DFT results

ωB97M-V//ωB97X-D3(BJ) gives the gas-phase dissociative electron attachment e⁻ + Me2S2 → CH3SS⁻ + CH3 (parent molecule: dimethyl disulfide) (remark: not checked against measurements) an E_th (thermochemical, 0 K) of 0.81 eV.
ωB97M-V//ωB97X-D3(BJ) gives dissociative ionization of gaseous RuCl2(CO) by electron impact to give RuCl2 + CO⁺ + 2 e⁻ (remark: not checked against measurements) an E_th (thermochemical, 0 K) of 15.35 eV.
B2GP-PLYP-D3(BJ)//ωB97X-D3(BJ) predicts that the gas-phase dissociative ionization e⁻ + Ir(acac)(C2H4) → Ir(acac) + C2H4⁺ + 2 e⁻ (acac: acetylacetonato) (remark: not checked against measurements) has an E_th (thermochemical, 0 K) of 12.86 eV.
r2SCAN-D4//ωB97X-D3(BJ) predicts that the gas-phase dissociative ionization e⁻ + GeMeEt → GeMe + C2H5⁺ + 2 e⁻ (remark: not checked against measurements) has an E_th (thermochemical, 0 K) of 10.62 eV.
B2GP-PLYP-D3(BJ)//ωB97X-D3(BJ) predicts that the gas-phase dissociative electron attachment e⁻ + AsO2Cl → AsOCl + O⁻ (remark: not checked against measurements) has an E_th (thermochemical, 0 K) of 1.38 eV.
CCSD(T)//ωB97X-D3(BJ) predicts that the gas-phase dissociative ionization e⁻ + NiCpH → NiH⁺ + Cp + 2 e⁻ (remark: not checked against measurements) has an E_th (thermochemical, 0 K) of 11.74 eV.
PBE0-D3(BJ)//ωB97X-D3(BJ) gives the dissociative attachment process e + FeI2(CO)2 → I + FeI(CO)2⁻ in the gas phase (remark: not checked against measurements; a ground state's spin is unsure) an E_th (thermochemical, 0 K) of -0.10 eV.
B2GP-PLYP-D3(BJ)//ωB97X-D3(BJ) predicts that the gas-phase dissociative electron attachment e⁻ + nBu → CH3CH2CH2CH + H⁻ (parent molecule: butyl radical) (remark: not checked against measurements; a ground state's spin is unsure) has an E_th (thermochemical, 0 K) of 4.02 eV.
PBE0-D3(BJ)//ωB97X-D3(BJ) predicts that the gas-phase ion-pair formation e⁻ + Rh(MeCp)2 → Rh(MeCp)⁺ + MeCp⁻ + e⁻ (remark: not checked against measurements) has an E_th (thermochemical, 0 K) of 8.45 eV.
PBE0-D3(BJ)//ωB97X-D3(BJ) predicts that the gas-phase dissociative electron attachment e⁻ + CoF2Cl → CoF2⁻ + Cl (remark: not checked against measurements) has an E_th (thermochemical, 0 K) of 0.24 eV.
r2SCAN-D4//ωB97X-D3(BJ) gives the gas-phase electron-impact dissociative ionization BrO2 + e⁻ → O⁺ + BrO + 2e⁻ (remark: not checked against measurements) an E_th (thermochemical, 0 K) of 16.04 eV.
r2SCAN-D4//ωB97X-D3(BJ) gives the dissociative attachment process e + PtI3 → I + PtI2⁻ in the gas phase (remark: not checked against measurements; includes a large, rough spin-orbit shift) an E_th (thermochemical, 0 K) of -1.82 eV.
r2SCAN-D4//ωB97X-D3(BJ) predicts that the Ta⁻ + H channel of DEA to gaseous TaH (remark: not checked against measurements; includes a large, rough spin-orbit shift; a ground state's spin is unsure; an atom's spin-orbit lowering may be too small) has an E_th (thermochemical, 0 K) of 2.39 eV.
r2SCAN-D4//ωB97X-D3(BJ) predicts that the gas-phase electron-impact dissociative ionization GaBr3 + e⁻ → Br⁺ + GaBr2 + 2e⁻ (remark: not checked against measurements) has an E_th (thermochemical, 0 K) of 15.28 eV.
CCSD(T)//ωB97X-D3(BJ) gives the gas-phase dissociative electron attachment e⁻ + InCl2(OEt) → InCl2 + OEt⁻ (remark: not checked against measurements) an E_th (thermochemical, 0 K) of 1.38 eV.
ωB97M-V//ωB97X-D3(BJ) predicts that the gas-phase dissociative ionization e⁻ + ZnEt(NEt2) → ZnEt + NEt2⁺ (rearranged) + 2 e⁻ (remark: not checked against measurements) has an E_th (thermochemical, 0 K) of 8.10 eV.
CCSD(T)//ωB97X-D3(BJ) predicts that the gas-phase dissociative electron attachment e⁻ + AlCl(NEt2) → AlCl + NEt2⁻ (remark: not checked against measurements) has an E_th (thermochemical, 0 K) of 1.15 eV.
r2SCAN-D4//ωB97X-D3(BJ) predicts that the gas-phase dissociative ionization e⁻ + MoEtCl → MoEt + Cl⁺ + 2 e⁻ (remark: not checked against measurements) has an E_th (thermochemical, 0 K) of 17.43 eV.
ωB97M-V//ωB97X-D3(BJ) gives the SiBr2I⁺ + Cl + 2e⁻ channel in electron ionization of gaseous SiClBr2I (remark: not checked against measurements) an E_th (thermochemical, 0 K) of 11.91 eV.
ωB97M-V//ωB97X-D3(BJ) gives the gas-phase dissociative electron attachment e⁻ + Ru(MeCp)H → Ru(MeCp) + H⁻ (remark: not checked against measurements) an E_th (thermochemical, 0 K) of 2.44 eV.
r2SCAN-D4//ωB97X-D3(BJ) predicts that the gas-phase dissociative ionization e⁻ + NHiPr → MeCH=NH + CH3⁺ + 2 e⁻ (parent molecule: isopropylaminyl radical) (remark: not checked against measurements) has an E_th (thermochemical, 0 K) of 10.86 eV.
PBE0-D3(BJ)//ωB97X-D3(BJ) gives the dissociative attachment process e + SiHBr2I → I + SiHBr2⁻ in the gas phase (remark: not checked against measurements) an E_th (thermochemical, 0 K) of 0.59 eV.
B2GP-PLYP-D3(BJ)//ωB97X-D3(BJ) gives the gas-phase electron-impact dissociative ionization SiH2ClI + e⁻ → Cl⁺ + SiH2I + 2e⁻ (remark: not checked against measurements) an E_th (thermochemical, 0 K) of 17.40 eV.
PBE0-D3(BJ)//ωB97X-D3(BJ) predicts that the gas-phase dissociative electron attachment e⁻ + SiFClBrI → SiClBrI⁻ + F (remark: not checked against measurements) has an E_th (thermochemical, 0 K) of 3.11 eV.
B2GP-PLYP-D3(BJ)//ωB97X-D3(BJ) predicts that the gas-phase ion-pair formation e⁻ + TeO(OH)2 → TeO(OH)⁺ + OH⁻ + e⁻ (remark: not checked against measurements) has an E_th (thermochemical, 0 K) of 10.00 eV.
r2SCAN-D4//ωB97X-D3(BJ) predicts that the gas-phase dissociative ionization e⁻ + MoO(NH2)2 → MoO(NH2)⁺ + NH2 + 2 e⁻ (remark: not checked against measurements; a ground state's spin is unsure) has an E_th (thermochemical, 0 K) of 11.14 eV.
r2SCAN-D4//ωB97X-D3(BJ) gives the gas-phase dissociative electron attachment e⁻ + 4-MeC6H4NH2 → C6H6N (SMILES Nc1cc[c]cc1) + CH3⁻ (parent molecule: 4-methylaniline) (remark: not checked against measurements) an E_th (thermochemical, 0 K) of 4.19 eV.
B2GP-PLYP-D3(BJ)//ωB97X-D3(BJ) gives the dissociative attachment process e + NH2OH → H + H2NO⁻ in the gas phase (parent molecule: hydroxylamine) (remark: not checked against measurements) an E_th (thermochemical, 0 K) of 2.99 eV.
CCSD(T)//ωB97X-D3(BJ) gives the gas-phase dissociative ionization e⁻ + InCl3(OH2) → InCl2(OH2)⁺ + Cl + 2 e⁻ (remark: not checked against measurements) an E_th (thermochemical, 0 K) of 11.11 eV.
PBE0-D3(BJ)//ωB97X-D3(BJ) gives the gas-phase dissociative electron attachment e⁻ + ScCl2(NEtMe) → ScCl(NEtMe)⁻ (rearranged) + Cl (remark: not checked against measurements) an E_th (thermochemical, 0 K) of 4.54 eV.
PBE0-D3(BJ)//ωB97X-D3(BJ) gives the gas-phase dissociative electron attachment e⁻ + GaMe2(NSi2H6) → GaMe(NSi2H6)⁻ + CH3 (remark: not checked against measurements) an E_th (thermochemical, 0 K) of 1.43 eV.
B2GP-PLYP-D3(BJ)//ωB97X-D3(BJ) predicts that the gas-phase dissociative ionization e⁻ + TiF4(C2H4) → TiF3(C2H4) + F⁺ + 2 e⁻ (remark: not checked against measurements) has an E_th (thermochemical, 0 K) of 22.74 eV.